According to transition-state theory on optB88-vdW//r2SCAN+rVV10, the reaction AlCl3 → AlCl2* + Cl* at a full inhibitor layer of butanethiol (bound by BuSH → C4H9S* + ½ H2; 6.1 per nm²), less one molecule per cell, on bare tungsten(110) (10 Pa gas pressure, 1.48 nm² cell) (remark: not checked against measurements; from a constrained structure, not a true saddle; the inhibitors move aside, over an unknown barrier; the rate leaves out the wait in a deeper state, so may be far too fast; the reference layer relaxed to a lower form; the top may be a constrained point on the way into the layer; with estimated vibrations) has a log₁₀ of the net reaction rate per surface site (s⁻¹) at 150 °C, side reactions ignored of -4.4, a log₁₀ of the net reaction rate per surface site (s⁻¹) at 250 °C, side reactions ignored of -3.6 and a log₁₀ of the net reaction rate per surface site (s⁻¹) at 350 °C, side reactions ignored of -3.0. At the rev-vdW-DF2//r2SCAN+rVV10 level, the reaction Mo(CO)6 → Mo(CO)5* + CO on chlorinated monoclinic HfO2(-111), with 2.3 terminal Cl and 6.9 bridging Cl per nm² (1.31 nm² cell) (remark: not checked against measurements; includes the strain of a crowded layer) shows a reaction energy from the separated reactants to the adsorbed products of 0.66 eV, a reaction energy to the fully separated products, referenced to the separated reactants of 0.82 eV and an energy required to desorb the gaseous product of 0.16 eV. At the r2SCAN+rVV10 level, the reaction O-H* + Al(iBu)3 → O-Al(iBu)2* + isobutane (Al(iBu)3 = triisobutylaluminium) at a full inhibitor layer of (dimethylamino)trimethylsilane (bound by SiMe3(NMe2) + H* → SiC3H9* + C2H7N; 2.8 per nm²), less one molecule per cell, on a-SiO2 with a surface OH coverage of 4.1 per nm² (cell footprint 1.45 nm²) (remark: not checked against measurements; one patch of a glass that a learned potential made; the slab has a lower form) shows an apparent barrier (transition state vs. separated reactants) of -0.42 eV, a surface reaction barrier starting from the adsorbed state of 0.66 eV, a ΔE‡ shift of the TS level by the inhibitor (inhibited − uninhibited, best site on each) of 0.70 eV, a reaction energy from the separated reactants to the adsorbed products of -2.84 eV and a reaction energy to the fully separated products, referenced to the separated reactants of -2.45 eV. At the r2SCAN+rVV10 level, the reaction [C3H4F3S]* + HfCl4 → Cl* + [C3H4F3S]HfCl3 at a full inhibitor layer of CF3C2H4SH (bound by CF3C2H4SH → C3H4SF3* + ½ H2; 5.7 per nm²) on bare Ru(0001) (1.57 nm² cell) (remark: not checked against measurements; an inhibitor lifts off the surface, over an unknown barrier; from a constrained structure, not a true saddle; includes a rearrangement of the surface; the top may be a constrained point on the way into the layer) shows an apparent barrier (transition state vs. separated reactants) of 1.92 eV. According to transition-state theory on rev-vdW-DF2//r2SCAN+rVV10, MoCl5 adsorbed on a full inhibitor layer of benzoic acid (bound by PhCOOH → C7H5O2* + ½ H2; 5.6 per nm²) on clean TiN(100) (10 Pa gas pressure, 1.78 nm² cell) (remark: not checked against measurements; each molecule is taken to wait as the bound ion; the adsorbed precursor is ionized, so this holds only at about one per cell; with estimated vibrations) has a log10 of the equilibrium fractional coverage by the intact molecule at 400 °C, ignoring reactions of -1.5. According to optB88-vdW//r2SCAN+rVV10, the reaction N-H* + MoOCl4 → N-MoOCl3* + HCl on Si(100)-(2×1) surface with one NH2 and one H per dimer and all NH2 groups aligned on one side of the row (cell footprint 1.18 nm²) (remark: not checked against measurements; the adsorbed by-product has given its proton to another atom) has a reaction energy from the separated reactants to the adsorbed products of -1.65 eV and an energy required to desorb the gaseous product of 1.18 eV. At the transition-state theory on optB88-vdW//r2SCAN+rVV10 level, AlCl3 adsorbed on a full inhibitor layer of aniline (bound by aniline → C6H6N* + ½ H2; 5.4 per nm²) on bare copper(111) (10 Pa gas pressure, 1.48 nm² cell) (remark: not checked against measurements; with estimated vibrations) shows a log10 of the equilibrium fractional coverage by the intact molecule at 250 °C, ignoring reactions of -5.2. At the transition-state theory on HSE06-D3(BJ)//r2SCAN+rVV10 level, the reaction MoO2(acac)* + H2 → MoHO2* + Hacac on amorphous TiO2 with 4.1 OH per nm², carrying the product of O-H* + MoO2(acac)2 → O-MoO2(acac)* + Hacac (1.46 nm² cell, gas at 10 Pa) (remark: not checked against measurements; a higher saddle may lie on the way; one patch of a glass that a learned potential made; the precursor's own reaction is doubtful) shows a log₁₀ of the net reaction rate per surface site (s⁻¹) at 150 °C, side reactions ignored of -14.9, a log₁₀ of the net reaction rate per surface site (s⁻¹) at 250 °C, side reactions ignored of -11.1, a log₁₀ of the net reaction rate per surface site (s⁻¹) at 350 °C, side reactions ignored of -8.7 and a log₁₀ of the net reaction rate per surface site (s⁻¹) at 450 °C, side reactions ignored of -7.0. At the transition-state theory on r2SCAN+rVV10 level, the reaction HfCl4 → HfCl3* + Cl* on bare tetragonal W2N(001), β-Mo2N-type (10 Pa gas pressure, 1.46 nm² cell) (remark: this method missed its lab check on sticking probabilities; a structure isn't fully relaxed; the slab has a lower form) shows a log10 of the back-reaction rate constant in s⁻¹ at 250 °C of 11.5. At the transition-state theory on optB88-vdW//r2SCAN+rVV10 level, the reaction Mo(PhEt)(PhEt·H)* + H2 → Mo(PhEt·H)(H2)* + PhEt (with the co-reactant's H-H bond parted) on β-Si3N4(0001) with 6.0 OH and 6.0 NH per nm², carrying the product of O-H* + Mo(PhEt)2 → O-Mo(PhEt)(PhEt·H)* (10 Pa gas pressure, 1.50 nm² cell) (remark: not checked against measurements; a lower path may exist; from a constrained structure, not a true saddle; the products lie above the transition state; the reference surface relaxed to a lower form; the slab has a lower form; the surface rearranged as it relaxed; with estimated vibrations) shows a common logarithm of the forward reaction rate coefficient (per second, from the adsorbed state) at 250 °C of 0.1.